First-principles data

Crystal; Symmetry; Case; Functional; Remark; Highest phonon wavenumber at q = 0 (without LO–TO splitting) [cm-1]
TiCrCN; R3m, No. 160; at p = 7.5 GPa; r²SCAN; without LO-TO splitting; 713
CaCrO4; I41/amd; at 10 GPa; GGA-PBEsol; without LO-TO splitting; 994